Co2NiRh [I4/mmm] was studied in r²SCAN, where its interband ε2 (3 eV) equals 15 and its interband ε2 (5 eV) equals 5.2.
Within r²SCAN, P4Ru6Sc [P-6m2] is found to have an interband ε2 (0.5 eV) of 28, an interband ε2 (0.75 eV) of 36, an interband ε2 (1 eV) of 36, an interband ε2 (1.25 eV) of 29, an interband ε2 (1.5 eV) of 32 and an interband ε2 (2 eV) of 24.
Heusler Ni2HfAl [Fm-3m] was studied in r²SCAN, where its interband ε2 (3 eV) equals 14 and its interband ε2 (5 eV) equals 15.
Ga2Hf2Rh [C2/m] was studied in r²SCAN, where its interband ε2 (0.5 eV) equals 59, its interband ε2 (0.75 eV) equals 56, its interband ε2 (1 eV) equals 42, its interband ε2 (1.25 eV) equals 31, its interband ε2 (1.5 eV) equals 27 and its interband ε2 (2 eV) equals 17.
Au3Ga4La2Mg [P-4m2] was studied in r²SCAN, where its interband ε2 (3 eV) equals 11 and its interband ε2 (5 eV) equals 7.4.
Within r²SCAN, Y3Ag2Al3 [Cmcm] is found to have an interband ε2 (0.5 eV) of 74, an interband ε2 (0.75 eV) of 57, an interband ε2 (1 eV) of 42, an interband ε2 (1.25 eV) of 25, an interband ε2 (1.5 eV) of 19 and an interband ε2 (2 eV) of 13.
Within r²SCAN, C4HfTi5 [C2/m] is found to have an interband ε2 (0.5 eV) of 55, an interband ε2 (0.75 eV) of 39, an interband ε2 (1 eV) of 31, an interband ε2 (1.25 eV) of 27, an interband ε2 (1.5 eV) of 22 and an interband ε2 (2 eV) of 14.
Within r²SCAN, AuZn7 [Fm-3m] is found to have an interband ε2 (3 eV) of 5.4 and an interband ε2 (5 eV) of 2.6.
HfMg4 [I4/mmm] was studied in r²SCAN, where its interband ε2 (0.5 eV) equals 44, its interband ε2 (0.75 eV) equals 38, its interband ε2 (1 eV) equals 53, its interband ε2 (1.25 eV) equals 57, its interband ε2 (1.5 eV) equals 46 and its interband ε2 (2 eV) equals 29.
Ag6Ga12In [R-3m] was studied in r²SCAN, where its interband ε2 (0.5 eV) equals 152, its interband ε2 (0.75 eV) equals 130, its interband ε2 (1 eV) equals 99, its interband ε2 (1.25 eV) equals 72, its interband ε2 (1.5 eV) equals 46 and its interband ε2 (2 eV) equals 24.
Within r²SCAN, BPt2Rh4Y2 [I4/mmm] is found to have an interband ε2 (3 eV) of 16 and an interband ε2 (5 eV) of 10.
Within r²SCAN, Ag5HgO6Sb [P-31c] is found to have an interband ε2 (3 eV) of 3.7 and an interband ε2 (5 eV) of 4.3.
Within r²SCAN, MnZn2 [P6/mmm] is found to have an interband ε2 (3 eV) of 23 and an interband ε2 (5 eV) of 7.2.
AuCu2Pd [P4/mmm] was studied in r²SCAN, where its interband ε2 (3 eV) equals 9.5 and its interband ε2 (5 eV) equals 5.1.
Ca2HfIr4Ge3 [P-4m2] was studied in r²SCAN, where its interband ε2 (0.5 eV) equals 46, its interband ε2 (0.75 eV) equals 29, its interband ε2 (1 eV) equals 19, its interband ε2 (1.25 eV) equals 21, its interband ε2 (1.5 eV) equals 20 and its interband ε2 (2 eV) equals 16.
Within r²SCAN, IrRh2Y3 [P-3m1] is found to have an interband ε2 (0.5 eV) of 98, an interband ε2 (0.75 eV) of 62, an interband ε2 (1 eV) of 35, an interband ε2 (1.25 eV) of 23, an interband ε2 (1.5 eV) of 16 and an interband ε2 (2 eV) of 9.0.
Cu3Ni2Zn3 [P-62m] was studied in r²SCAN, where its interband ε2 (3 eV) equals 11 and its interband ε2 (5 eV) equals 6.6.
BaCa2MgNi [P4/mmm] was studied in r²SCAN, where its interband ε2 (3 eV) equals 6.1 and its interband ε2 (5 eV) equals 3.3.
Ni6TiZn [P4/mmm] was studied in r²SCAN, where its interband ε2 (3 eV) equals 15 and its interband ε2 (5 eV) equals 7.2.
AlInPt [Pnma] was studied in r²SCAN, where its interband ε2 (3 eV) equals 12 and its interband ε2 (5 eV) equals 7.4.
Within r²SCAN, B5Rh3W2 [Imm2] is found to have an interband ε2 (0.5 eV) of 70, an interband ε2 (0.75 eV) of 42, an interband ε2 (1 eV) of 39, an interband ε2 (1.25 eV) of 38, an interband ε2 (1.5 eV) of 31 and an interband ε2 (2 eV) of 26.
Mn4NbPt [F-43m] was studied in r²SCAN, where its interband ε2 (3 eV) equals 21 and its interband ε2 (5 eV) equals 11.
Within r²SCAN, Au4GeLa2Zn3 [P-4m2] is found to have an interband ε2 (0.5 eV) of 108, an interband ε2 (0.75 eV) of 61, an interband ε2 (1 eV) of 44, an interband ε2 (1.25 eV) of 27, an interband ε2 (1.5 eV) of 22 and an interband ε2 (2 eV) of 21.
B4IrLa2Ru4 [Fmmm] was studied in r²SCAN, where its interband ε2 (0.5 eV) equals 78, its interband ε2 (0.75 eV) equals 41, its interband ε2 (1 eV) equals 28, its interband ε2 (1.25 eV) equals 19, its interband ε2 (1.5 eV) equals 19 and its interband ε2 (2 eV) equals 14.